DFT results

| Crystal | Theory | Remark | Result |
|---|---|---|---|
| diffusion of O along the Σ11 (113)[1-10] symmetric tilt GB in fcc Al | r2SCAN | this method missed its lab check | migration activation energy E_m of the O interstitial along [1-10] 0.75 eV; migration activation energy E_m of the O interstitial along [33-2] 1.06 eV |
| O grain-boundary diffusion in fcc Au along the Σ5 (310)[001] symmetric tilt boundary | PBEsol | the same calculation in r2SCAN missed its lab check | migration activation energy E_m of the O interstitial along [001] 0.23 eV; migration activation energy E_m of the O interstitial along [1-30] 0.69 eV |